DFT results

Ca3Lu2Ge5 (calcium lutetium germanide) (Pbcm, no. 57), (010) face | r2SCAN | workfunction: 2.31 eV
Hf2ZrC2N (Immm, no. 71) | r2SCAN | shear modulus: 199 GPa | Young's modulus (Y): 472 GPa
Ac3Bi2Ga3O12 (Ia-3d) | r2SCAN | magnetic moment per atom: 0.00 μ_B/atom
LaGeSe3 (R-3, no. 148), (0001) face | r²SCAN+rVV10 | ionization potential (IP): 6.31 eV